DFT results

crystal; space group; system; functional; remark; result
gas-phase reaction e + SiHCl2 → SiHCl + Cl⁺ + 2e; -; -; ωB97M-V//ωB97X-D3(BJ); not checked against measurements; thermochemical threshold E_th(0 K) 16.23 eV
amorphous multicomponent oxide with In, Ga and Zn cations in a mole ratio of 3:1:2; -; "O atom (neighbours In at 2.10 Å (which has 5 O), In at 2.18 Å (6 O), In at 2.25 Å (5 O), In at 2.32 Å (5 O); 1.45 Å from the defect) at an O vacancy holding one H (charge -1; as H on metal; the missing O was bonded to 3 In and 1 Zn; nearest metals Zn at 1.7 Å, In at 2.1 Å, In at 2.4 Å, In at 2.5 Å and In at 3.5 Å)"; r2SCAN ΔSCF; "not checked against measurements; a learned potential made the glass; it may ionize in a larger cell; metals trap two of the electrons, and in HSE06 such forms are almost never as stable as charge +1; without the cell's charged background, about 0.2 eV higher per unit of positive charge"; ΔBE(O 1s) relative to the O mean in the defect-free film -0.51 eV
cubic Ir; Fm-3m; freestanding (110) thin film (t = 2.32 nm), 17-layer slab; DFT (r2SCAN); -; "relaxed interlayer distance between layers 1 and 2 from the top 1.172 Å; relaxed interlayer distance between layers 2 and 3 from the top 1.435 Å; relaxed interlayer distance between layers 3 and 4 from the top 1.357 Å"
amorphous Al2O3 on amorphous In3GaZn2O8; -; "Al atom (bonded to 4 O at 1.74 to 1.80 Å; 2.3 Å into the amorphous Al2O3 from the interface) in a stack"; r2SCAN ΔSCF on HSE06 geometries; "atoms' shifts narrowly missed their lab check; one small model of the interface; the frozen core made Al's shifts 12% off in test molecules"; Al 2p core-electron binding energy shift (ΔCEBE), with the a-Al2O3 interior average set to zero -0.01 eV
gaseous Ir(Me-amd)(CO)2; -; 10 Pa in 100 Pa of N2, Me-amd: N,N'-dimethylacetamidinate; unimolecular rate theory on PBE0-D3(BJ); the same calculation in ωB97M-V missed its lab check on main-group rates; "log10 of the upper limit to the total single-step unimolecular decomposition rate in s⁻¹ at 100 °C -22.8; log10 of the upper limit to the total single-step unimolecular decomposition rate in s⁻¹ at 200 °C -14.2; log10 of the upper limit to the total single-step unimolecular decomposition rate in s⁻¹ at 300 °C -8.5; log10 of the upper limit to the total single-step unimolecular decomposition rate in s⁻¹ at 400 °C -4.5; temperature at which the upper bound on the total single-step unimolecular decomposition rate constant reaches 0.01 s⁻¹ 485 °C"
beta-Ga2O3; -; magnesium–hydrogen defect pair (Mg_{Ga}–H_{i}), charge 0, on the Ga site with 6 O at 1.94 to 2.07 Å, atom: O with 2 Ga at 1.80 to 1.91 Å and 1 Mg at 2.00 Å, 2.0 Å from the defect; r2SCAN ΔSCF; such values missed their lab check; "O 1s binding energy shift with respect to the corresponding site in the pristine bulk -0.57 eV; O 1s core-level shift with respect to the site-averaged pristine bulk value -0.79 eV; initial-state contribution to the O 1s core-level shift relative to the same site in the perfect crystal -0.71 eV; ΔE_B(O 1s) due to final-state effects (vs. the same site in the pristine host) 0.14 eV"
diamond cubic Si; Fd-3m; As on Si's site next to Zn on Si's site, charge +1, spin 1, about C3v symmetry; hybrid DFT (HSE06); "the ground state is unsure; probably depends on the cell's size"; "sum of As atomic spin populations 0.01 electrons; sum of Si atomic spin populations 1.76 electrons; sum of Zn atomic spin populations 0.23 electrons"
wurtzite GaN alloyed with Y at 41.7% of the cation sites; -; σ = 0, single SQS configuration, Ga28Y20N48; DFT (PBEsol); not checked against measurements; c-axis longitudinal acoustic velocity with piezoelectric stiffening 6.07 km/s
dehydrated amorphous SiO2 with strained, exposed Si sites and 1.4 free OH/nm²; -; "N atom (bonded to 2 C and Hf, and to Si of the surface; one of 2 alike) of intact adsorbed HfCp(NMe2)3, at a coverage of 0.69/nm²"; HSE06 ΔSCF on r2SCAN+rVV10 geometries; "not checked against measurements; one small patch, and a learned potential made the glass; the surface is metastable, as it has a lower form; partly dissociated, with a bond stretched by over 18%"; ΔBE(N 1s) vs. N bonded to 2 C and 1 Hf in HfCp(NMe2)3(g) 2.04 eV
amorphous multicomponent oxide with In, Ga and Zn cations in a mole ratio of 1:1:2; -; "Zn atom (bonded to 4 O and 1 H; to 4 O without the defect; 1.85 Å from the defect) at interstitial H (charge -1; as H on metal; nearest metals Zn at 1.6 Å, Zn at 1.9 Å, Zn at 2.6 Å, Ga at 2.8 Å and Zn at 3.2 Å)"; HSE06 on r2SCAN geometries; "such values missed their lab check; a learned potential made the glass; usually not the lowest form at this charge"; C_Q (e²qQ/h) of ⁶⁷Zn 14.7 MHz
amorphous In-Ga oxide (In:Ga = 1:1); -; "O atom (bonded to 1 In and 2 Ga; 2.89 Å from the defect) at an O vacancy holding one H (charge +1; as H on metal; the missing O was bonded to 3 In and 1 Ga; nearest metals Ga at 1.8 Å, In at 2.3 Å, In at 2.4 Å, Ga at 3.2 Å and In at 3.3 Å)"; HSE06 on r2SCAN geometries; "such values missed their lab check; a learned potential made the glass"; ¹⁷O QCC (C_Q) 3.94 MHz
the gas-phase ion-pair formation e⁻ + CoCl2(SMe2) → CoCl2⁻ + Me2S⁺ + e⁻; -; -; PBE0-D3(BJ)//ωB97X-D3(BJ); not checked against measurements; thermochemical threshold E_th(0 K) 7.07 eV